Crystal; System; Method; Remark; Result
Si4O5N2/Si(001) interface; Si dangling bond (backed by three Si, a model of the Pb1 centre) with added Br near the interface, depth in Si = 1.1 Å, relative to interface 2; HISS; "one site in one model; the site was built around H, so may be tight; a lower structure may be missing; not checked against measurements"; "bromine binding energy (positive when bound, relative to the free atom) for a charge-conserving reaction at q = 0 1.49 eV; binding energy relative to an isolated Br atom with the Fermi level at the Si valence band maximum (positive = bound) 1.27 eV; binding energy Eb with respect to a free Br atom (EF at Si mid-gap, Eb > 0 if bound) 1.49 eV; Eb vs. free Br atom (EF = EC of Si, positive if bound) 1.49 eV"
As dangling bond backed by one each of As, Ga and In, with an Br atom added, near the interface of Al2O3 on As-terminated In0.5Ga0.5As(001); distance from interface 1 0.9 Å, within In0.5Ga0.5As, upper (001) face ending in As and adjoining Al2O3; r²SCAN; "one site in one model; the carrier is trapped on other atoms nearby; the site was built around H, so may be tight; a lower structure may be missing; the passivant also bonds to other atoms; not checked against measurements"; bromine binding energy (positive when bound, relative to the free atom) for a charge-conserving reaction at q = 0 2.16 eV